Calculated properties

| crystal | space group | functional | remark | alloy formation enthalpy from the Imm2 parent compounds Pb2SnSSe2 and Pb2SnSTe2 [meV atom⁻¹] |
|---|---|---|---|---|
| Pb4Sn2S2TeSe3 | #5 | AM05 | doubtful: the cell and its end members may not have kept one structure | 8.092 |